alpha-Al2O3 in R-3c, Cl on O's site next to Ge on Al's site, charge -2, atom: Cl with 3 Al at 2.11 to 2.22 Å, 1 Ge at 2.65 Å and 3 O at 2.71 to 2.73 Å, part of the defect / PBEsol ΔSCF on r2SCAN geometries (remark: such values missed their lab check, which had only other elements) / Cl 2p binding energy minus that of chlorine substituting for oxygen in charge state +1 -2.12 eV